According to r2SCAN, Ga5AsSb4 (R3m) has a lattice constant a of 4.277 Å, a unit-cell parameter c of 52.32 Å, a D_calc of 5.473 g/cm3 and a mean distance to the closest neighbouring atom of 2.592 Å.
According to BLYP, AuGeAs2 (C2/m) (at 20 gigapascals) (remark: doubtful) has an average electron speed at the Fermi level of 9.829 10⁵ m/s.